According to DD-RSH-CAM, interstitial Si in rhombohedral BaO<sub>3</sub>Ti (space group R3m) (remark: this charge state isn't settled) has a Si–O nearest-neighbour bond length for charge +4 of 1.66 Å and a Si–O nearest-neighbour bond length for charge +2 of 1.61 Å.